Computed values

With GGA-PBEsol, we obtain for perovskite BaTiO3 with 7 Ca for Ba in 8 formula units (one quasi-random cell, stress-free) (remark: not checked against measurements) a total energy relative to the perovskite end members (0.125 BaTiO$_3$ + 0.875 CaTiO$_3$) of 81 meV per formula unit.